| Formula | Symmetry | System | Functional | Remark | Result |
|---|---|---|---|---|---|
| one In atom on free-standing monolayer GaS with one S vacancy in the upper face | - | - | RPBE on r²SCAN+rVV10 geometries | the same calculation in r2SCAN+rVV10 missed its lab check | adsorption energy at the most stable site, relative to the isolated atom (positive = bound) 1.21 eV; ΔETS for atom permeation, referenced to the gas-phase atom 1.54 eV; energy relative to an adatom on the pristine sheet at its deepest site -0.80 eV; energy change from an adatom on the pristine sheet to the transition state for crossing the sheet 1.95 eV |
| one Co atom on a free-standing pristine TaS2 monolayer with the trigonal prismatic 1H structure | - | - | rev-vdW-DF2 | the same calculation in r2SCAN+rVV10 missed its lab check | adsorption energy at the most stable site, relative to the isolated atom (positive = bound) 4.40 eV; ΔETS for atom permeation, referenced to the gas-phase atom -2.25 eV; most favourable site energy per Co atom relative to bulk Co 0.77 eV; energy at the through-sheet saddle point with respect to bulk cobalt 2.92 eV |
| one Na atom on free-standing graphene with a four-atom hole (one C and its three neighbours) whose 6 rim atoms each carry one H | - | - | HSE06+rVV10 on r²SCAN+rVV10 geometries | the same calculation in r2SCAN+rVV10 missed its lab check | adsorption energy at the most stable site, relative to the isolated atom (positive = bound) 1.35 eV; ΔETS for atom permeation, referenced to the gas-phase atom -0.63 eV; energy relative to an adatom on the pristine sheet at its deepest site -0.56 eV; energy change from an adatom on the pristine sheet to the transition state for crossing the sheet 0.17 eV |
| one Zn atom on free-standing monolayer 1H-MoS2 with a vacancy of one Mo and all its six S neighbours | - | - | rev-vdW-DF2 on r²SCAN+rVV10 geometries | the same calculation in r2SCAN+rVV10 missed its lab check; the empty opening is metastable | adsorption energy at the most stable site, relative to the isolated atom (positive = bound) 3.64 eV; energy relative to an adatom on the pristine sheet at its deepest site -3.49 eV |
| one iron atom on an unsupported 1T-ZrS2 monolayer with two sulfur vacancies, one on each side, at the closest possible distance | - | - | RPBE on r²SCAN+rVV10 geometries | the same calculation in r2SCAN+rVV10 missed its lab check; the empty opening is metastable | adsorption energy at the most stable site, relative to the isolated atom (positive = bound) 3.45 eV; ΔETS for atom permeation, referenced to the gas-phase atom -2.24 eV; energy relative to an adatom on the pristine sheet at its deepest site 0.13 eV; energy change from an adatom on the pristine sheet to the transition state for crossing the sheet 1.35 eV |
| one zinc atom on an unsupported 1T-ZrS2 monolayer with two sulfur vacancies, one on each side, at the closest possible distance | - | - | HSE06+rVV10 on r²SCAN+rVV10 geometries | the same calculation in r2SCAN+rVV10 missed its lab check; the empty opening is metastable | adsorption energy at the most stable site, relative to the isolated atom (positive = bound) 1.00 eV; ΔETS for atom permeation, referenced to the gas-phase atom -0.14 eV; energy relative to an adatom on the pristine sheet at its deepest site -0.93 eV; energy change from an adatom on the pristine sheet to the transition state for crossing the sheet -0.07 eV |
| Cr (single atom) / free-standing pristine hexagonal SiO2 bilayer | - | - | rev-vdW-DF2 on r²SCAN+rVV10 geometries | the same calculation in r2SCAN+rVV10 missed its lab check | adsorption energy at the most stable site, relative to the isolated atom (positive = bound) 0.15 eV; ΔETS for atom permeation, referenced to the gas-phase atom 0.46 eV |
| Rh single atom on suspended monolayer h-BN containing a four-atom vacancy cluster (B + 3 nearest neighbours) | - | - | rev-vdW-DF2 on r²SCAN+rVV10 geometries | the same calculation in r2SCAN+rVV10 missed its lab check | adsorption energy at the most stable site, relative to the isolated atom (positive = bound) 4.74 eV; energy relative to an adatom on the pristine sheet at its deepest site -3.41 eV |
| CuAl2 | I4/mcm | H-N interstitial pair, theta phase, supercell of 96 atoms when defect-free | r2SCAN | not checked against measurements | maximum binding energy among the configurations examined (attraction positive) 0.134 eV |
| GaS monolayer, free-standing, with one top-side S point vacancy and one Ga atom | - | - | RPBE on r²SCAN+rVV10 geometries | the same calculation in r2SCAN+rVV10 missed its lab check; may not be converged | adsorption energy at the most stable site, relative to the isolated atom (positive = bound) 0.77 eV; ΔETS for atom permeation, referenced to the gas-phase atom 1.21 eV; energy relative to an adatom on the pristine sheet at its deepest site -0.31 eV; energy change from an adatom on the pristine sheet to the transition state for crossing the sheet 1.67 eV |
| one Li atom on free-standing monolayer 1H-MoTe2 with one Te vacancy in the upper face | - | - | rev-vdW-DF2 on r²SCAN+rVV10 geometries | the same calculation in r2SCAN+rVV10 missed its lab check | adsorption energy at the most stable site, relative to the isolated atom (positive = bound) 2.39 eV; ΔETS for atom permeation, referenced to the gas-phase atom 0.13 eV; energy relative to an adatom on the pristine sheet at its deepest site -1.06 eV; energy change from an adatom on the pristine sheet to the transition state for crossing the sheet 1.46 eV |
| one Au atom on free-standing monolayer 1T-PtSe2 with one Pt vacancy | - | - | rev-vdW-DF2 on r²SCAN+rVV10 geometries | the same calculation in r2SCAN+rVV10 missed its lab check; a much deeper state that heals the lattice may be missing; a lower state that displaces an atom of the sheet isn't counted | adsorption energy at the most stable site, relative to the isolated atom (positive = bound) 2.82 eV; energy relative to an adatom on the pristine sheet at its deepest site -1.43 eV |
| one W atom on free-standing monolayer 1H-MoS2 with two neighbouring S vacancies in the upper face | - | - | RPBE on r²SCAN+rVV10 geometries | the same calculation in r2SCAN+rVV10 missed its lab check; a lower state that displaces an atom of the sheet isn't counted | adsorption energy at the most stable site, relative to the isolated atom (positive = bound) 5.01 eV; energy relative to an adatom on the pristine sheet at its deepest site -3.70 eV |
| single Mn atom on freestanding 1H-MoTe2 monolayer with an Te divacancy formed by removing the top and bottom Te atoms of one column | - | - | rev-vdW-DF2 on r²SCAN+rVV10 geometries | the same calculation in r2SCAN+rVV10 missed its lab check | adsorption energy at the most stable site, relative to the isolated atom (positive = bound) 2.91 eV; ΔETS for atom permeation, referenced to the gas-phase atom -2.05 eV; energy relative to an adatom on the pristine sheet at its deepest site -2.34 eV; energy change from an adatom on the pristine sheet to the transition state for crossing the sheet -1.48 eV |
| Rh adatom on free-standing 1H-phase MoS2 monolayer with three missing S columns about a single ring | - | - | r²SCAN+rVV10 | this method missed its lab check | adsorption energy at the most stable site, relative to the isolated atom (positive = bound) 5.58 eV; ΔETS for atom permeation, referenced to the gas-phase atom -4.62 eV; most favourable site energy per Rh atom relative to bulk Rh 0.21 eV; energy at the through-sheet saddle point with respect to bulk rhodium 1.17 eV; energy relative to an adatom on the pristine sheet at its deepest site -2.60 eV; energy change from an adatom on the pristine sheet to the transition state for crossing the sheet -1.63 eV |
| Mo | Im-3m | Al-C pair (Al on Mo's site and interstitial C), 108-site supercell | PBEsol on rescaled r²SCAN geometries | not checked against measurements; the interaction reaches far, so further shells and periodic images may matter | maximum binding energy among the configurations examined (attraction positive) 0.405 eV |